First-principles data

| Formula | Symmetry | Case | Method | Remark | Result |
|---|---|---|---|---|---|
| GeTa | #109 | - | DFT-HSE06 | - | electronic DOS in a window of about ±0.2 eV centered on the Fermi energy 0.675 states/eV per atom; average electron speed at the Fermi level 2.752 10⁵ m/s |
| HLiO<sub>3</sub>Pr<sub>2</sub> | #71 | - | v2-sregTM | - | electronic DOS in a window of about ±0.2 eV centered on the Fermi energy 1.363 states/eV per atom; spin polarisation near the Fermi level 100 %; maximum spin magnetic moment on a single atom 1.888 μ_B |
| GePdSiV | #31 | - | DFT-PBEsol | - | electronic DOS in a window of about ±0.2 eV centered on the Fermi energy 0.744 states/eV per atom; isotropic shear modulus μ (Hill approximation) 58.98 GPa; aggregate Young's modulus Y (VRH) 157.6 GPa; ν<sub>VRH</sub> 0.336; longitudinal sound velocity v<sub>l</sub> (polycrystalline) 5.672 km/s; transverse elastic wave velocity in the polycrystal 2.818 km/s |
| PTiV | #59 | - | DFT-PBEsol | - | electronic DOS in a window of about ±0.2 eV centered on the Fermi energy 0.639 states/eV per atom; isotropic shear modulus μ (Hill approximation) 82.47 GPa; aggregate Young's modulus Y (VRH) 216.9 GPa; direction-averaged Drude plasma frequency 3.766 eV; (ρλ)_avg over directions 12.01 10⁻¹⁶ Ω m²; ν<sub>VRH</sub> 0.315 |
| Al<sub>6</sub>CaPd | #123 | under biaxial strain of -1.6% in the (001) plane | DFT-HSE06 | - | electronic DOS in a window of about ±0.2 eV centered on the Fermi energy 0.254 states/eV per atom; average in-plane stress (tensile positive) -1.398 GPa |
| CaCuF<sub>6</sub> | #148 | under biaxial strain of +1.6% in the (0001) plane | MS1 | doubtful: the average over energy may be far from the value at the Fermi level itself, and can even change the other way | electronic DOS in a window of about ±0.2 eV centered on the Fermi energy 0.657 states/eV per atom |
| AgCuO<sub>2</sub> | #47 | - | DFT (LDA) | - | electronic DOS in a window of about ±0.2 eV centered on the Fermi energy 0.485 states/eV per atom; average electron speed at the Fermi level 3.369 10⁵ m/s |
| B20 AlPd | - | sheared by +2.25% between the [110] and [001] axes | DFT-HSE06 | - | electronic DOS in a window of about ±0.2 eV centered on the Fermi energy 0.209 states/eV per atom; ΔE vs. the undeformed cell 1.837 meV per atom; shearing stress (τ) 1.733 GPa |
| CuGa<sub>3</sub>Sc<sub>2</sub> | #156 | - | DFT-PBEsol | - | electronic DOS in a window of about ±0.2 eV centered on the Fermi energy 0.254 states/eV per atom; isotropic shear modulus μ (Hill approximation) 68.29 GPa; aggregate Young's modulus Y (VRH) 165.5 GPa; elastic tensor component C<sub>11</sub> 196.0 GPa; elastic tensor component C<sub>12</sub> 73.34 GPa; elastic tensor component C<sub>13</sub> 47.38 GPa |
| LaNiSi2 | R-3m | - | DFT-PBEsol | - | electronic DOS in a window of about ±0.2 eV centered on the Fermi energy 0.403 states/eV per atom; average electron speed at the Fermi level 5.280 10⁵ m/s; direction-averaged Drude plasma frequency 4.251 eV; basal-plane Drude plasma energy ħω_p 4.478 eV; ω<sub>p</sub> ∥ c 3.757 eV; (ρλ)_avg over directions 15.33 10⁻¹⁶ Ω m² |
| AlGePt | #216 | - | PBEsol+SOC | - | electronic DOS in a window of about ±0.2 eV centered on the Fermi energy 0.323 states/eV per atom; average electron speed at the Fermi level 8.627 10⁵ m/s |
| BaCuPt | #187 | in the unit cell of BaPtZn | DFT (LDA) | - | electronic DOS in a window of about ±0.2 eV centered on the Fermi energy 0.391 states/eV per atom; average electron speed at the Fermi level 5.956 10⁵ m/s |
| AgSb<sub>2</sub> | #164 | in the unit cell of CdSb<sub>2</sub> | MS2 | - | electronic DOS in a window of about ±0.2 eV centered on the Fermi energy 0.464 states/eV per atom; average electron speed at the Fermi level 8.448 10⁵ m/s |
| Au<sub>2</sub>InSb | #47 | - | OFR2 | doubtful | electronic DOS in a window of about ±0.2 eV centered on the Fermi energy 0.384 states/eV per atom |
| In<sub>2</sub>Te | #12 | -4.5% biaxial strain parallel to (001), zero out-of-plane strain | DFT-r2SCAN | - | electronic DOS in a window of about ±0.2 eV centered on the Fermi energy 0.316 states/eV per atom |
| LaMgNi2Ga2 | P-3m1 | at 6 GPa | LDA (VWN) | - | electronic DOS in a window of about ±0.2 eV centered on the Fermi energy 0.595 states/eV per atom |
| HfPdZn<sub>2</sub> | #216 | - | DFT-r2SCAN | - | electronic DOS in a window of about ±0.2 eV centered on the Fermi energy 0.378 states/eV per atom; average electron speed at the Fermi level 5.149 10⁵ m/s; direction-averaged Drude plasma frequency 4.247 eV; (ρλ)_avg over directions 15.75 10⁻¹⁶ Ω m² |
| Mo<sub>3</sub>Nb<sub>5</sub> | #65 | - | r2SCAN+SOC | - | electronic DOS in a window of about ±0.2 eV centered on the Fermi energy 0.813 states/eV per atom |
| Ag<sub>3</sub>F<sub>2</sub>H | #164 | in the unit cell of Na<sub>3</sub>HF<sub>2</sub> | DFT-r2SCAN | - | electronic DOS in a window of about ±0.2 eV centered on the Fermi energy 0.070 states/eV per atom |
| GaPd<sub>2</sub>Sc | #194 | - | mBEEF | - | electronic DOS in a window of about ±0.2 eV centered on the Fermi energy 0.624 states/eV per atom |
| ordered W<sub>0.5</sub>Mo<sub>0.5</sub>Pt | #25 | - | OFR2 | - | electronic DOS in a window of about ±0.2 eV centered on the Fermi energy 0.685 states/eV per atom; average electron speed at the Fermi level 3.816 10⁵ m/s |
| EuCa2Zn2 | Cmmm | - | SOGGA | - | electronic DOS in a window of about ±0.2 eV centered on the Fermi energy 1.161 states/eV per atom; spin polarisation near the Fermi level 21.72 %; maximum spin magnetic moment on a single atom 6.675 μ_B |
| InNi<sub>5</sub> | #65 | - | DFT-HSE06 | doubtful: it relaxed to a cell whose proportions differ from the given one's by over 8% | electronic DOS in a window of about ±0.2 eV centered on the Fermi energy 0.274 states/eV per atom; spin polarisation near the Fermi level -10.68 %; maximum spin magnetic moment on a single atom 0.929 μ_B |
| AlInPBi | Pmm2 | - | DFT-PBEsol | - | electronic DOS in a window of about ±0.2 eV centered on the Fermi energy 0.056 states/eV per atom; isotropic shear modulus μ (Hill approximation) 23.13 GPa; aggregate Young's modulus Y (VRH) 60.62 GPa; ν<sub>VRH</sub> 0.310; longitudinal sound velocity v<sub>l</sub> (polycrystalline) 3.866 km/s; transverse elastic wave velocity in the polycrystal 2.028 km/s |